First-principles data

We ran RPBE on diffusion of O along the (10-11)[1-210] symmetric tilt GB in hcp Ru (remark: the same calculation in r2SCAN missed its lab check) and found that its energy of the substitutional O above the most stable state of O there is 0.32 eV and its energy of the interstitial O above the most stable state of O there is 0.00 eV.

We ran r²SCAN on bulk diffusion of O in fcc Rh (remark: this method missed its lab check) and found that its energy of the substitutional O above the most stable state of O there is 0.28 eV and its energy of the interstitial O above the most stable state of O there is 0.00 eV.

We ran r²SCAN on grain boundary diffusion of O in bcc Mo along the Σ3(112)[1-10] symmetric tilt boundary (remark: this method missed its lab check) and found that its energy of the substitutional O above the most stable state of O there is 1.53 eV and its energy of the interstitial O above the most stable state of O there is 0.00 eV.